First-principles data

PBEsol (partly with r2SCAN force constants) + T-matrix and Boltzmann transport gives Bi at the C position in 4H-silicon carbide (P63mc, hexagonal) (4H polytype, hexagonal (h) C site, charge +1, no free-carrier scattering, 1e20 defects/cm³, averaged over directions) (remark: the same calculation in r2SCAN missed its lab check on dopants that give free carriers; the defect's scattering is probably a little low; from a small supercell, whose images affect the defect strongly) a LTC at 300 K with a 20 nm boundary MFP of 23.5 W/mK, a LTC at 300 K with a 100 nm boundary MFP of 48.6 W/mK and a LTC at 300 K with a 1000 nm boundary MFP of 74.8 W/mK.